## As1 Ga3 P1 Sb1 (P3m1), P3m1 ordered phase, 8% dissimilar pairs
DFT-r2SCAN results
energy per atom referenced to the P3m1-ordered phase with 33% unlike pairs: -1.182 meV per atom

## S2 Se2 Sn3 Te2 (P3̄m1), P3m1 ordered phase, 17% dissimilar pairs
r2SCAN-L results
remark: doubtful: it includes the strain energy of another functional's geometry
energy per atom referenced to the P3m1-ordered phase with 33% unlike pairs: 0.034 meV per atom

## Bi1 Ge1 Li1 Se3 (Pm)
MS1 results
remark: doubtful: it includes the strain energy of another functional's geometry
energy per atom referenced to the P3m1-ordered phase with 33% unlike pairs: 5.192 meV per atom

## Al1 As3 B1 In1 (Pm), Pm ordered phase, 67% dissimilar pairs
DFT-PBEsol results
energy per atom referenced to the P3m1-ordered phase with 33% unlike pairs: -31.97 meV per atom

## Pt3 S3 Se1 Te2 (P3m1), P3m1 ordered phase, 67% dissimilar pairs
HSE06+D3(BJ) results
remark: doubtful: it includes the strain energy of another functional's geometry
energy per atom referenced to the P3m1-ordered phase with 33% unlike pairs: -13.43 meV per atom